Simulation summary

Fe$_2$Sn [P6$_3$/mmc, No. 194] | DFT (PBEsol) | average DOS within approximately ±0.2 eV of the Fermi level: 0.978 states/eV per atom | near-E$_F$ spin polarization: -54.48 % | maximum spin magnetic moment on a single atom: 2.530 μ_B
Fe$_6$GaGe [P4/mmm, No. 123], +1.5% isotropic strain within the (001) plane | DFT (PBEsol) | unit cell dimension a: 3.647 Å | cell parameter along the c axis: 7.038 Å | theoretical density: 8.470 g/cc | mean nearest-neighbor separation: 2.532 Å | distance from iron to the closest atom in its first coordination shell: 2.530 Å | first-shell Fe bond distance (max.): 2.579 Å
trigonal ordered Cs0.5K2.5P [P3m1], in the RbK5P2 lattice | HSE06 hybrid DFT | computed band gap E$_g$: 0.76 eV
La2CuP2O [C2/m], -1% biaxial strain in the (001) plane | DFT (PBEsol) | cell volume per atom: 19.2 Å3/atom